HSE06 gives a phosphorus vacancy (VP) in zinc-blende gallium phosphide (charge -2, spin 1/2, about C2 symmetry, nucleus: Ga with 3 P at 2.41 to 2.57 Å and 1 Ga at 2.84 Å, with the most spin, mean of 2 alike) (remark: this charge is never the stable one; the isotropic part lacks core polarization) a smallest-magnitude principal value of the ⁶⁹Ga hyperfine tensor of 1474 MHz, an intermediate-magnitude principal value of the ⁶⁹Ga hyperfine tensor of 1486 MHz and a principal value of A(⁶⁹Ga) with the greatest magnitude of 1548 MHz.

transition-state theory on rev-vdW-DF2//r2SCAN+rVV10 (no better than guessing on published processes) predicts that the initial uptake of MoO2Cl2 after the inhibitor butanal (100 Pa; a full layer wherever it stays) on clean (110) surface of tungsten in comparison with amorphous HfO<sub>2</sub> bearing 6.7 OH per square nanometer (precursor at 10 Pa) (remark: this method missed its lab check on sticking probabilities; first steps on ideal surfaces, not a film's selectivity; one patch of a glass that a learned potential made; the limits are for a further step that takes 1 s or no time; this approach missed its lab check on selectivity; uptake on HfO2 is rough; uptake on W(110) may be too high) has a lower bound on log10 of the ratio of uptake rates, W(110) to HfO<sub>2</sub>, at 250 °C of -2.4, a lower bound on log10 of the ratio of uptake rates, W(110) to HfO<sub>2</sub>, at 400 °C of -5.8, a lower bound on log10 of the ratio of uptake rates, W(110) to HfO<sub>2</sub>, at 550 °C of -7.7, an upper bound on log10 of the uptake-rate ratio, W(110) to HfO<sub>2</sub>, at 250 °C of 0.0, an upper bound on log10 of the uptake-rate ratio, W(110) to HfO<sub>2</sub>, at 400 °C of 0.1 and an upper bound on log10 of the uptake-rate ratio, W(110) to HfO<sub>2</sub>, at 550 °C of 0.4.

r²SCAN predicts that a Ga atom (bonded to 4 O; 3.48 Å from the defect) at an O vacancy (charge +2; the missing O was bonded to 1 In, 1 Ga and 1 Zn; nearest metals In at 2.2 Å, Zn at 2.7 Å, Ga at 2.8 Å, Zn at 3.0 Å and Zn at 3.2 Å) in InGaZnO<sub>4</sub> (amorphous, low density, 5.24 g/cm³) (remark: not checked against measurements; a learned potential made the glass; without the cell's charged background, about 0.2 eV higher per unit of positive charge; with the core hole its sign may differ) has an initial-state contribution to the Ga 1s binding energy shift from the average over Ga atoms in the defect-free film of -0.11 eV and an initial-state chemical shift of the Ga 1s XPS binding energy from the same atom's defect-free value of 0.18 eV.

ωB97M-V/SMD//B3LYP-D4 gives the second transition state in the aqueous cleavage of the Si-H bond of Si(BH3⁻)(SiH3)(OH)-H (a cluster model of silicon with boron) by OH⁻ (3 further explicit waters, etchant at 1 mol/L, associative path; at this point: Si-H breaks) (remark: continuum solvation is poor at so high a charge) a Si–H(leaving group) Wiberg bond index of 0.26, a charge of the central Si in Knizia's intrinsic atomic orbital scheme of 1.07 e and an IAO partial charge of the leaving hydrogen atom of -0.47 e.

DD-PBE0 on r2SCAN geometries predicts that germanium interstitial in amorphous Si<sub>3</sub>N<sub>4</sub> (charge 0, mean over cells) (remark: not checked against measurements; a learned potential made the glass; the guest binds to a flaw of the glass in some cells; a lower path may be missing) has an effective migration barrier over 10 Å, measured from the lowest site of 4.37 eV.

LDA gives polar o-Hf<sub>0.5</sub>Zr<sub>0.5</sub>O<sub>2</sub> with 6.25% of the cations replaced by Sc and 1.56% of the O sites left vacant as compensation (stress-free, one quasi-random Hf15Zr15Sc2O63 cell, uniform polarization reversal with oxygen crossing the cation planes, through Pbcm) (remark: the same calculation in r2SCAN+rVV10 missed its lab check; real films switch at far lower fields) an intrinsic coercive field for forward switching, from the steepest slope of the energy path of 17.7 MV/cm and a backward intrinsic coercive field (maximum-slope estimate from the switching path) of 17.2 MV/cm.

ωB97M-V//ωB97X-D3(BJ) gives gaseous GaOI (name: iodooxogallium) (remark: not checked against measurements) an ionisation energy (vertical) of 9.75 eV, an adiabatic ionization energy of 9.52 eV and an adiabatic electron affinity EA_ad of 1.95 eV.

transition-state theory on optB88-vdW//r2SCAN+rVV10 predicts that the reaction CHO2* → CHO* + O* at a full inhibitor layer of HCOOH (bound by HCOOH → CHO2* + ½ H2; 7.6 per nm²) on clean Ru(0001) (1.57 nm² cell) (remark: r2SCAN+rVV10 missed its lab check on layers' densities and losses; a higher saddle may lie on the way; with estimated vibrations) has a lg(k<sub>forward</sub>/s⁻¹) at 250 °C of -5.0.